Simulation summary

With LAK on r2SCAN geometries, we obtain for an In atom (with a share of the trapped electrons; neighbours O at 2.17, 2.19 and 2.24 Å; nearest metal Zn at 3.09 Å; 2.58 Å from the defect) at interstitial H (charge -1; as a hydroxyl; nearest metals Ga at 2.4 Å, In at 2.6 Å, In at 2.7 Å, Zn at 3.3 Å and In at 3.6 Å) in non-crystalline In–Ga–Zn oxide with [In]:[Ga]:[Zn] = 3:1:2 (remark: such values missed their lab check, which had only other elements; a learned potential made the glass; it may ionize in a larger cell; metals trap two of the electrons, and in HSE06 such forms are almost never as stable as charge +1) an indium-115 quadrupolar coupling C_Q of -238 MHz and an EFG tensor asymmetry of 0.55.